formula & symmetry & case & method & remark & result \\
\hline
quartz (silica) & P3$_2$21 & Nb$_{Si}$, charge 0, spin 1/2, about C2 symmetry, nucleus: Nb with 4 O at 1.89 to 1.90 Å, part of the defect and with the most spin & HSE06 & not checked against measurements & ⁹³Nb quadrupolar coupling constant (C$_Q$) -40.6 MHz; η$_{EFG}$ 0.21 \\
silicon-I & - & Nb$_{i}$, charge +2, spin 3/2, about Td symmetry, nucleus: Nb with 10 Si at 2.49 to 2.79 Å, part of the defect and with the most spin & r2SCAN on HSE06 geometries & not checked against measurements; sensitive to the k-mesh & ⁹³Nb quadrupolar coupling constant (C$_Q$) 0.00 MHz \\